Computed values

We ran r2SCAN meta-GGA on a neutral native As interstitial in orthorhombic ordered In0.6Al0.4P0.4As0.6 (#44) (30 atoms/cell) (remark: doubtful) and found that its total magnetic moment per cell is 0.500 μB and its largest single-site spin moment (m_max) is 0.090 μB.
We ran r2SCAN meta-GGA on Mn on the Si site (site 3 of 3) in 6H-CSi (substitution level 1/24) and found that its total magnetic moment per cell is 3 μB and its largest single-site spin moment (m_max) is 2.857 μB.
When a neutral native B interstitial in hexagonal BMg3N3 (#176) (28 atoms/cell) is calculated with DFT (PBEsol), the total magnetic moment per cell is 0.984 μB and the largest single-site spin moment (m_max) is 0.210 μB.
When Sb on the Mo site in tetragonal HfMoO4 (#141) (substitution level 1/4) is calculated with r2SCAN+rVV10, the total magnetic moment per cell is 5 μB and the largest single-site spin moment (m_max) is 1.422 μB.
We ran vdW-DF-cx on Se substituting for F in K3H2F (Immm) (1 in 5) and found that its total magnetic moment per cell is 1 μB and its largest single-site spin moment (m_max) is 0.365 μB.
When a neutral native Cl interstitial in rhombohedral Cl6Na2ScTl (#146) (40 atoms/cell) is calculated with DFT (PBEsol), the total magnetic moment per cell is 1 μB and the largest single-site spin moment (m_max) is 0.241 μB.
We ran PBEsol+SOC on P on the O site in fluorite O2Pu (doped with 12.5% phosphorus) and found that its total magnetic moment per cell is 13.73 μB, its largest single-site spin moment (m_max) is 3.685 μB and its largest orbital moment magnitude on any atom is 2.394 μB.
We ran DFT (PBEsol) on Co on the Ca site in powellite (CaMoO4) (doped with 10% cobalt) and found that its total magnetic moment per cell is 3 μB and its largest single-site spin moment (m_max) is 2.521 μB.
When a neutral N vacancy (3-fold site) in monoclinic GeN2Sr (#14) (32 atoms/cell) is calculated with r2SCAN meta-GGA, the total magnetic moment per cell is 1 μB and the largest single-site spin moment (m_max) is 0.121 μB.
When Cl substituting for C in rhombohedral graphite (C) (R-3m) (3.12% Cl) is calculated with TPSS (remark: doubtful), the total magnetic moment per cell is 0.486 μB and the largest single-site spin moment (m_max) is 0.043 μB.
We ran WC on As substituting for Se in Mg2ZnSSe2 (Cmc21) (1 in 16) and found that its total magnetic moment per cell is 1 μB and its largest single-site spin moment (m_max) is 0.236 μB.
We ran DFT (PBEsol) on a neutral Ga vacancy (site 2 of 6) in trigonal ordered Ga0.75Al0.25As0.125Sb0.875 (#156) (48 atoms/cell) (remark: doubtful) and found that its total magnetic moment per cell is 0.483 μB and its largest single-site spin moment (m_max) is 0.068 μB.
When Mn on the Cr site in cubic CrRh7 (#225) (substitution level 1/4) is calculated with DFT (PBEsol) (remark: doubtful), the total magnetic moment per cell is 8.428 μB.
We ran DFT (PBEsol) on P on the O site (site 2 of 2) in orthorhombic GaLaO3 (substitution level 1/24) and found that its total magnetic moment per cell is 1 μB and its largest single-site spin moment (m_max) is 0.329 μB.
When Mn on the Ge site in chalcopyrite GeMgP2 (substitution level 1/8) is calculated with r2SCAN+rVV10, the total magnetic moment per cell is 3 μB and the largest single-site spin moment (m_max) is 3.212 μB.
We ran r2SCAN+D3(BJ) on a neutral Cu-on-Se antisite in Sr2Cu2SSeF2 (P4mm) (32-atom cell) (remark: doubtful) and found that its total magnetic moment per cell is 1 μB.
We ran rVV10 on a neutral Cl vacancy (site 1 of 3) in SnCl2 (C2/m) (27-atom cell) and found that its total magnetic moment per cell is 0.993 μB and its largest single-site spin moment (m_max) is 0.161 μB.
When Sr substituting for Y (site 2 of 4) in Y4Sc3InN8 (Imm2) (1 in 8) is calculated with BLYP (remark: doubtful), the total magnetic moment per cell is 0.471 μB and the largest single-site spin moment (m_max) is 0.050 μB.
We ran r2SCAN meta-GGA on neutral H in an interstitial position in monoclinic Ca2MnO6Sb (#12) (40 atoms/cell) (remark: not the ground state) and found that its total magnetic moment per cell is 17 μB and its largest single-site spin moment (m_max) is 3.730 μB.
When Sb on the Se site in orthorhombic Cd6SSe2Te3 (#21) (substitution level 1/4) is calculated with r2SCAN meta-GGA (remark: doubtful), the total magnetic moment per cell is 0.184 μB and the largest single-site spin moment (m_max) is 0.059 μB.
We ran optPBE-vdW on Fe on the Al site (next to 3 C) in rhombohedral Al6C3N2 (#166) (substitution level 1/24) (remark: doubtful: the moment doesn't fit the electron count, so bands are partly filled on this k-mesh) and found that its total magnetic moment per cell is 3.888 μB and its largest single-site spin moment (m_max) is 2.819 μB.
When Bi on the Se site (site 2 of 2) in orthorhombic ordered Cd0.5Zn0.5S0.25Se0.75 (#38) (substitution level 1/12) is calculated with r2SCAN meta-GGA, the total magnetic moment per cell is 1 μB and the largest single-site spin moment (m_max) is 0.242 μB.
We ran DFT (PBEsol) on a neutral Si vacancy (site 3 of 7) in rhombohedral GeSi11 (#146) (48 atoms/cell) (remark: doubtful) and found that its total magnetic moment per cell is 0.243 μB and its largest single-site spin moment (m_max) is 0.023 μB.
When Re on the Mg site in wolframite-type MgMoO4 (#13) (substitution level 1/4) is calculated with M05, the total magnetic moment per cell is 3 μB and the largest single-site spin moment (m_max) is 2.317 μB.
We ran r2SCAN meta-GGA on Se on the Bi site in monoclinic Ba5Bi2O2 (#12) (substitution level 1/8) and found that its total magnetic moment per cell is 1 μB and its largest single-site spin moment (m_max) is 0.035 μB.
We ran r2SCAN+D3(BJ) on a neutral native Si interstitial in tugtupite (AlBeClNa4O12Si4) (46 atoms/cell) and found that its total magnetic moment per cell is 2 μB and its largest single-site spin moment (m_max) is 0.418 μB.
When a neutral Cd vacancy (next to 2 S, 1 Se and 1 Te) in Cd6S2Se3Te (P31m) (36-atom cell) is calculated with HSE06 hybrid DFT (remark: doubtful), the total magnetic moment per cell is 2 μB.
We ran DFT (PBEsol) on In on the Ti site in monoclinic ordered SrHf0.5Ti0.5O3 (#12) (substitution level 1/4) and found that its total magnetic moment per cell is 0.987 μB and its largest single-site spin moment (m_max) is 0.100 μB.
We ran DFT (PBEsol) on Zr substituting for Mg in antifluorite Mg2Ge (Fm-3m) (1 in 16) (remark: doubtful: the moment doesn't fit the electron count, so bands are partly filled on this k-mesh) and found that its total magnetic moment per cell is 1.484 μB and its largest single-site spin moment (m_max) is 0.388 μB.
When P on the O site (site 1 of 3) in orthorhombic ordered Sn0.25Ge0.75O2 (#65) (substitution level 1/16) is calculated with r2SCAN meta-GGA, the total magnetic moment per cell is 0.987 μB and the largest single-site spin moment (m_max) is 0.210 μB.
We ran DFT (PBEsol) on Ru on the Fe site in rhombohedral FeLa2LiO6 (#148) (substitution level 1/4) (remark: not the ground state) and found that its total magnetic moment per cell is 11.92 μB and its largest single-site spin moment (m_max) is 2.233 μB.
When Sn on the vanadium site (site 1 of 2) in rhombohedral MgO6V2Zr (#146) (substitution level 1/8) is calculated with DFT (PBEsol), the total magnetic moment per cell is 15 μB and the largest single-site spin moment (m_max) is 1.659 μB.